Compound  Space group  System  Functional  Result
SiO2: α-quartz with 1 C and 3 N added, and 2 O removed, structure a0afcb  -  -  DFT-r2SCAN  ΔE vs. initial structure -0.42 eV
cubic K2SiCl6  Fm-3m  -  r2SCAN+rVV10  electron effective mass m* 0.53 m_0
CdGeS3  Cc  -  DFT-r2SCAN  magnetic moment 0.00 μ_B/atom
hexagonal TaAlN2  P6_3/mmc  (10-10) surface plane  DFT-r2SCAN  E_surf 2.54 J m-2
HfO2: the (−111) surface of monoclinic HfO2 with 1 N and 3 H added, and 2 O removed, structure fdd1df  -  -  Ours   (PBEsol)  ΔE vs. initial structure -1.45 eV
Cu/Pd(100) (ε = −2%, T = 550 K, F = 6.2 ML/s)  -  -  VASP (PBE)  intralayer diffusion barrier 0.631 eV; activation barrier for downward interlayer transport 0.490 eV; log10(island count per cm2) 12.12; uncoated seed fraction at a nominal thickness of 1 ML 0.593 %; atoms exchanged into the seed 1.60 %
orthorhombic Os3Ti2LiSi3  Amm2  -  DFT-PBEsol  volume 13.6 Å^3/atom
NV defect in diamond (charge state −1, back Si, 0.52% C-13, 6% Si-29) with strain components (+1.2, +1.2, 0) in percent  -  -  Ours   (PBE, 216 sites) and PyCCE  a_iso(¹³C) at C1 121 MHz; nuclear spin memories per defect 0.237; inhomogeneous dephasing time T2* 3.70 µs; transverse relaxation time T2 1.90 ms
Li3LuI6  C2  -  r2SCAN+rVV10  E_form -1.43 eV atom⁻¹
rhombohedral Ti2MgLi2N4  R3m  -  DFT-r2SCAN  E_form -1.23 eV atom⁻¹
monoclinic In2ZnLi2O5  Cm  -  DFT-r2SCAN  E_compound − E_competing phases 32 meV atom⁻¹
YCoNi  Imma  -  DFT-r2SCAN  volume 15.3 Å^3/atom